DFT results

* Ca2Cu3AlGe4 (P-4m2): DFT (r2SCAN) net spin moment 0.00 μ_B/atom
* Ca7Mo4O19 (C2/m): DFT (r2SCAN) net spin moment 0.00 μ_B/atom
* ScPd6Sn (Fm-3m): DFT (r2SCAN) net spin moment 0.00 μ_B/atom
* Sr3LaMg4 (P4/mmm): DFT (r2SCAN) (remark: the magnetic order is undecided) net spin moment 0.05 μ_B/atom
* C8F8 (I41/a): r²SCAN+rVV10 net spin moment 0.00 μ_B/atom
* Zn3W2O9 (P21/m): hybrid DFT (HSE06) net spin moment 0.00 μ_B/atom
* Sn6SiO8 (P21): DFT (r2SCAN) net spin moment 0.00 μ_B/atom
* Ag4In4WO4(SeO4)7 (Cm): DFT (r2SCAN) net spin moment 0.00 μ_B/atom
* stannite Cu2ZnGeS4 (I-42m): hybrid DFT (HSE06) net spin moment 0.00 μ_B/atom
* NaDyO2 (C2/c): DFT (r2SCAN) (remark: 4f moments left out) net spin moment 0.00 μ_B/atom
* NaV3O8 (P21/m): r²SCAN+U net spin moment 0.00 μ_B/atom
* InTaO4 (Pbcn): DFT (r2SCAN) net spin moment 0.00 μ_B/atom
* NaAgBi (P-6m2): r²SCAN+rVV10 net spin moment 0.00 μ_B/atom
* ZrCoP (Pnma): DFT (PBEsol) net spin moment 0.00 μ_B/atom
* BaZn2O3 (Cmc21): DFT (r2SCAN) net spin moment 0.00 μ_B/atom
* LTO La2NiO4: DFT (r2SCAN) net spin moment 0.00 μ_B/atom